{"formula": "zirconium carbide (Zr3C)", "sg": "R-3m, no. 166", "case": "isolated Tb solute atom", "xc": "r2SCAN", "heat of solution of Tb [eV]": 0.22, "heat of solution of Tb at saturation [eV]": 0.22, "change of volume by one atom of Tb [Å³]": 5.2}